Crystal; Symmetry; System; Theory; Remark; Result
titanium triselenide (TiSe3); Cmcm; at the lattice parameters of TiS3; HSEsol+SOC; -; calculated bandgap 0.00 eV
CsRbSe; F-43m; -; DFT-PBEsol; -; average electron effective mass 0.32 mₑ
In4PBiSb2; R3m; -; PET-MAD-S 1.6 (machine-learned potential); -; ΔEf -0.18 eV per atom
Zn2CdAl3Bi3Te3; Cm; -; rev-vdW-DF2; doubtful: it includes the strain energy of another functional's geometry; excess enthalpy over a mechanical mixture of R3m CdAlBiTe and R3m ZnAlBiTe -1.378 meV atom⁻¹
PdSe2Br6; P-1; -; evGW@r²SCAN; -; calculated bandgap 2.98 eV
BaSr2As2; P-3m1; -; GLLB-SC; -; average electron effective mass 0.75 mₑ
BBr3; P63/m; at 4 GPa; rVV10; -; lowest zone-center optical phonon frequency (negative if imaginary) 52.61 cm^-1
CsLiCuAgBr4; C2; -; DFT-HSE06; -; "D_calc 3.805 g/cc; mean NN distance 2.573 Å; a-axis length 10.80 Å; unit-cell parameter b 9.315 Å; c-axis lattice parameter 6.935 Å; cell angle beta (conventional cell) 127.9 degrees"